Computed values

- InAlPAs (space group P3m1), (11-20) surface, 8.1 Å film: PBE+D3(BJ) electron affinity (EA) 3.83 eV
- wolframite-type ScTaO4 (space group P2/c), (001) surface, 7.7 Å film: DFT-PBE electron affinity (EA) 3.47 eV
- W2S3Se (space group Cm), sheet, 3 layers: HSE06@PBE (remark: doubtful) electron affinity (EA) 4.49 eV
- thallium gallium diselenide (space group I4/mcm, tetragonal), (100) surface plane, t_film = 3.9 Å: DFT-PBE electron affinity (EA) 4.49 eV
- ZrSiC2 (space group P6_3mc, hexagonal), (11-20) surface plane, t_film = 8.2 Å: PBE0@PBE electron affinity (EA) 2.05 eV
- half-Heusler TiPtGe (space group F-43m), (110) surface, 4.2 Å film: DFT-PBE electron affinity (EA) 4.04 eV
- SnSi3 (space group R3m), (11-20) surface, 8.1 Å film, hydrogen-capped: HSE06@PBE electron affinity (EA) 3.26 eV
- Ga2SeS (space group R3m), sheet, 1 layer: PBE+D3(BJ) (remark: doubtful) electron affinity (EA) 3.97 eV